{"formula": "Cu", "sg": "Fm3̄m, no. 225", "case": "substitutional Ti-S pair (both on Cu sites), 108-site supercell, pair separation 2.40 Å, lattice-site separation 2.53 Å, 4 common host neighbors", "xc": "DFT (r2SCAN)", "change in the relaxation volume on pairing [Å³]": 0.1, "largest displacement of a host atom [Å]": 0.13, "Bader charge of Ti [e]": 1.40, "shortest Ti-Cu distance [Å]": 2.57, "displacement of Ti off the lattice site [Å]": 0.07, "Bader charge of S [e]": -0.84}